According to PBEsol Born charges, the cell's unreacted Si-H bonds (8, held in place) around the step SiH2Cl2(g) → SiHCl2* + H* (at two bonded surface atoms (bare Ge and bare Ge)) on Si(110) slab with H atoms on the remaining surface sites (slab model with a cell area of 1.3 nm²) (remark: not checked against measurements; the product may have lower forms; rough, from few k-points) has a sum of the infrared intensities of their stretching vibrations after the step, for light polarized along the surface normal of 44 km/mol.
At the PBEsol Born charges level, the cell's unreacted Ge-H bonds (4, held in place) around the step Ge-H* + Hf(NMe2)4 → Ge-Hf(NMe2)3* + HNMe2 on Ge(100)-(2×1):H with one H bonded to each Ge of every dimer (slab model with a cell area of 1.3 nm²) (remark: not checked against measurements; rough, from few k-points) shows a total IR intensity of their stretching modes before the reaction step (electric field normal to the surface) of 102 km/mol.
At the PBEsol Born charges level, the cell's unreacted O-H bonds (3, held in place) around the step O-H* + O-SiH3* → (O)2SiH2* + H2 (earlier: SiH3(NiPr2) binds at O-H and loses NiPr2 as HNiPr2) on amorphous SiO2 surface model (OH coverage = 4.1 nm⁻²) (slab model with a cell area of 1.5 nm²) (remark: not checked against measurements; one small patch, and a learned potential made the glass; rough, from few k-points) shows a total IR intensity of their stretching modes before the reaction step (electric field normal to the surface) of 64 km/mol.